Calculated properties

| Compound | Symmetry | Method | Remark | Result |
|---|---|---|---|---|
| Cu12 In3 Sn1 | No. 123 | SevenNet-l3i5 (machine-learned potential) | - | atomic volume 14.4 Å^3/atom |
| AlMo3 | Immm | EAM (force field) | without LO-TO splitting | highest phonon wavenumber at q = 0 (without LO–TO splitting) 315 cm^-1 |